| Formula | Space group | Case | Theory | Remark | Surface energy [J/m²] |
|---|---|---|---|---|---|
| Au₃GeSb (100) | P1̄ | 8.5 Å thick | PBEsol+D3(BJ) | doubtful: it includes the strain energy of another functional's geometry | 1.17 |
| Mg2Sn5 | P4/mbm | (100) surface, 10.4 Å film | r2SCAN | doubtful: it includes the strain energy of another functional's geometry | 0.41 |